{"compound": "monoclinic Sc4AsSb2Bi", "space_group": "P2/m, #10", "system": "external pressure of 1.5 GPa", "method": "GGA-PBEsol", "D(E) averaged from about 0.2 eV below to about 0.2 eV above E_F [states/eV per atom]": 0.191}
{"compound": "tetragonal Zr3Ru2Cu", "space_group": "P4/mmm, #123", "method": "MACE-MPA-0 (machine-learned potential)", "cell volume per atom [Å³/atom]": 17.7}
{"compound": "HfNb3Pt8", "space_group": "Immm", "method": "r²SCAN", "density [g cm⁻³]": 16.96, "⟨d_NN⟩ [angstrom]": 2.739, "lattice parameter along the a axis [angstrom]": 4.821, "lattice parameter b [angstrom]": 8.485, "lattice parameter c [angstrom]": 9.659, "⟨d_NN⟩ (Hf site, 10-fold coordination) [angstrom]": 2.817}
{"compound": "cubic Sr6N2BiSb", "space_group": "Fm-3m, #225", "method": "r²SCAN", "cell volume per atom [Å³/atom]": 28.3}
{"compound": "monoclinic CaHgAs", "space_group": "C2/m, #12", "method": "PBEsol+D3", "remark": "without LO-TO splitting", "top zone-centre optical mode [cm-1]": 221}
{"compound": "Au2N2C2SO", "space_group": "Pm", "method": "PBEsol+D3", "calculated band-gap energy [eV]": 1.60}
{"compound": "tetragonal CrNi6Sn", "space_group": "P4/mmm, #123", "system": "+2% [001] uniaxial strain, lateral dimensions fixed", "method": "GGA-PBEsol", "⟨d_NN⟩ [angstrom]": 2.486, "shortest Ni–neighbor distance in the first coordination shell [angstrom]": 2.468, "longest center-to-vertex distance in the Ni coordination polyhedron [angstrom]": 2.654}
{"compound": "trigonal ytterbium oxysulfide", "space_group": "P-3m1, #164", "system": "external pressure of 6 GPa", "method": "HSE", "volume change [%]": -3.889}